| Crystal | Space group | System | Theory | ΔH<sub>f</sub> [eV atom⁻¹] |
|---|---|---|---|---|
| orthorhombic intermetallic EuAg<sub>4</sub>Ga | Cmmm | - | r2SCAN | -0.22 |
| triclinic Nb<sub>2</sub>Se<sub>9</sub> (niobium selenide) | P-1 | - | r2SCAN+rVV10 | -0.59 |
| rhombohedral LiScS<sub>2</sub> (lithium scandium sulfide) | R-3m | - | r2SCAN | -2.03 |
| rhombohedral Pb<sub>3</sub>CdSe<sub>4</sub> (lead cadmium selenide) | R-3m | - | r2SCAN+rVV10 | -0.66 |
| monoclinic Li<sub>4</sub>Ni<sub>3</sub>O<sub>16</sub>Sb<sub>2</sub>Sn<sub>3</sub> | Cm | - | r2SCAN+U | -1.82 |
| Co2VSi | I4/mmm | no spin | r2SCAN | -0.33 |
| trigonal AgBi<sub>4</sub>Te<sub>7</sub> (silver bismuth telluride) | P-3m1 | - | r2SCAN+rVV10 | -0.21 |
| orthorhombic LiMgInO<sub>3</sub> (lithium magnesium indium oxide) | Imm2 | - | r2SCAN+rVV10 | -2.34 |
| Sr3Ga2N4 | Pnna | - | HSE06 | -0.63 |
| Ca2Ta2O7 | Fd-3m | - | r2SCAN | -3.31 |
| tetragonal As<sub>4</sub>Be<sub>2</sub>GeSn | I-4 | - | r2SCAN | -0.24 |
| TlAg3Ga20S32 | C2 | no spin | HSE06 | -0.73 |
| triclinic Ag<sub>2</sub>CuPSe<sub>4</sub> | P1 | NM calculation | r2SCAN | -0.17 |
| monoclinic CCl<sub>3</sub>F<sub>3</sub>Si | C2/m | - | HSE06 | -1.52 |
| monoclinic In<sub>2</sub>AlP<sub>3</sub> (indium aluminum phosphide) | Cc | - | r2SCAN+rVV10 | -0.48 |
| CaIrGa3 | Pm-3m | - | r2SCAN | -0.59 |